First-principles data

crystal  symmetry  functional  result
tetragonal B1 Fe1  I41/amd  r2SCAN meta-GGA  Drude plasma frequency 4.38 eV; rms Fermi velocity ⟨v_F²⟩^(1/2) 3.82 ×10⁵ m/s; resistivity–mean free path product (ρλ) 10.5 ×10⁻¹⁶ Ω m²; lowest Drude plasma frequency 3.14 eV; maximum plasma energy ħω_p 4.88 eV; ρλ product along the best axis 8.68 ×10⁻¹⁶ Ω m²
tetragonal Al1 O4 Ti2  I-4  r2SCAN+U  m* of holes parallel to the (001) plane 8.0 m_0; hole effective mass along the c axis 30 m_0